DFT results

Crystal  Theory  Remark  Result
SrY$_2$O$_4$ (100)/CaGeN$_2$ (110) heterointerface  r²SCAN+rVV10 with HSE06 band edges  -  valence band offset ΔE$_v$ (positive if lower in CaGeN$_2$) -1.47 eV; conduction band offset ΔE$_c$ (positive if lower in CaGeN$_2$) -0.18 eV
HgCdTe$_2$ (112) [zincblende (110)]/BeSe (110) heterointerface  r²SCAN+rVV10 with HSE06 band edges  -  valence band offset ΔE$_v$ (positive if lower in BeSe) 0.92 eV; conduction band offset ΔE$_c$ (positive if lower in BeSe) -1.98 eV
Ho$_2$O$_3$ (100)/Zn$_3$Mo$_2$O$_9$ (001) heterointerface  r²SCAN+rVV10 with HSE06 band edges  4f levels left out  valence band offset ΔE$_v$ (positive if lower in Zn$_3$Mo$_2$O$_9$) 0.44 eV; conduction band offset ΔE$_c$ (positive if lower in Zn$_3$Mo$_2$O$_9$) 1.57 eV
InP (100)/SnO (001) heterointerface  r²SCAN+rVV10 with HSE06 band edges  -  valence band offset ΔE$_v$ (positive if lower in SnO) -0.77 eV; conduction band offset ΔE$_c$ (positive if lower in SnO) 0.37 eV
CdGeAs$_2$ (100)/cubic CdS (100) heterointerface, coincidence cell 2  r²SCAN+rVV10  not checked against measurements  valence band offset ΔE$_v$ (positive if lower in CdS) 1.00 eV; conduction band offset ΔE$_c$ (positive if lower in CdS) -0.40 eV
AlInAs$_2$ (112) [zincblende (110)]/rhombohedral MoS$_2$ (0001) heterointerface  r²SCAN+rVV10 with HSE06 band edges  -  valence band offset ΔE$_v$ (positive if lower in MoS$_2$) 0.29 eV; conduction band offset ΔE$_c$ (positive if lower in MoS$_2$) 0.28 eV
NiO (100)/NiF$_2$ (100) heterointerface  r²SCAN+rVV10 with HSE06 band edges  -  valence band offset ΔE$_v$ (positive if lower in NiF$_2$) 2.83 eV; conduction band offset ΔE$_c$ (positive if lower in NiF$_2$) 1.47 eV
SrHfO$_3$ (010)/MgO (100) heterointerface  r²SCAN+rVV10 with HSE06 band edges  -  valence band offset ΔE$_v$ (positive if lower in MgO) -0.28 eV; conduction band offset ΔE$_c$ (positive if lower in MgO) -1.23 eV